First-principles data

Y₅BTe₄ in I4, tetragonal by r2SCAN+rVV10 -> density of states at the Fermi energy including spin-orbit interaction 0.40 per eV per atom
lanthanum sulfide in Pnma, orthorhombic by r2SCAN+rVV10 -> average atomic basin volume of lanthanum from Bader analysis 20.7 Å³, average atomic basin volume of sulfur from Bader analysis 27.9 Å³
In₅RhHo in P4/mmm, tetragonal by r2SCAN -> Ho 5d electron count per atom (filled states) 2.4, band center ε_5d − E_F of occupied Ho states -2.51 eV, Rh 4d electron count per atom (filled states) 8.5, band center ε_4d − E_F of occupied Rh states -2.58 eV, In 5s electron count per atom (filled states) 1.1, band center ε_5s − E_F of occupied In states -5.99 eV
Rb3Li2HgF9 in P-3m1 by r2SCAN -> CBM effective mass 4.30 m0
PaBiRb₂O₆ in Fm3̄m, cubic by r2SCAN -> E_g (r2SCAN, no SOC) 1.93 eV
Pd₃HfMg₂ in Cmmm, orthorhombic by r2SCAN -> resistivity–mean free path product along the worst axis 23.3 ×10⁻¹⁶ Ω m²
BaMoO3 in Cm by r2SCAN+U -> mean net atomic charge of Ba from Bader analysis 1.63 e, mean net atomic charge of Mo from Bader analysis 2.22 e, mean net atomic charge of O from Bader analysis -1.28 e
TaMnS₄ in C2/m, monoclinic by r2SCAN+rVV10 -> elastic constant C11 42.7 GPa, elastic constant C12 18.0 GPa, elastic constant C13 27.1 GPa, elastic constant C22 127 GPa, elastic constant C23 17.6 GPa, elastic constant C33 97.5 GPa
PtRh₃Sr₂As₄ in P4̄m2, tetragonal by r2SCAN -> formation energy from the elements -0.83 eV per atom
Al₄Ag₃ in I4mm, tetragonal by r2SCAN -> L* (CIELAB colour) 91, a* (CIELAB colour) -1, CIELAB b* (+ yellow, − blue) 0.00, C* value in CIELAB color space 1
IrLaC₂ in Amm2, orthorhombic by r2SCAN -> plasma frequency ω_p 1.79 eV, √⟨v_F²⟩ 3.40 ×10⁵ m/s, interconnect figure of merit ρλ 54.7 ×10⁻¹⁶ Ω m², lowest plasma frequency ω_p 1.63 eV, max. plasma freq. 1.96 eV, ρ_0λ along the best axis 49.2 ×10⁻¹⁶ Ω m²
In₂Au₈Y in C2/m, monoclinic by r2SCAN -> imaginary dielectric function ε_2 (interband only) at 3 eV 7.7, imaginary dielectric function ε_2 (interband only) at 5 eV 5.4